Crystal	Case	Method	Remark	Reaction energy (each species adsorbed separately) [eV]
the reaction CH3NC* → CH2NC* + H* on Ni-terminated δ-Ni2Si(100) (axes b < a < c) precovered with 15.3 Si per nm²	1.05 nm² cell	r2SCAN+rVV10//rev-vdW-DF2	not checked against measurements	0.10
the reaction Cu(CH3C(O)CHC(CH2)O)(P(CH3)3)* → Cu(P(CH3)3)* + CH3C(O)CHC(CH2)O* on Al/Cu-terminated η2-CuAl(001) (axes b < c < a)	-	RPBE//rev-vdW-DF2	this method puts whole depositions too far uphill; a bond is so stretched that an adsorbate may be little more than its pieces	-0.69
step [CH3][N]1[Si]2[N]([CH3])[C]12[CH3]* -> cyclo[C(CH3)(NCH3)N(CH3)Si]* on Co(0001)	-	rev-vdW-DF2	not checked against measurements	0.75
the reaction SiH3CH3* → SiH2CH3* + H* on Ni/Si-terminated NiSi(111) precovered with 2.6 PF3 per nm²	1.16 nm² cell	RPBE//rev-vdW-DF2	not checked against measurements; the layer rearranges into a higher form than its reference, and a lower one may exist	-0.98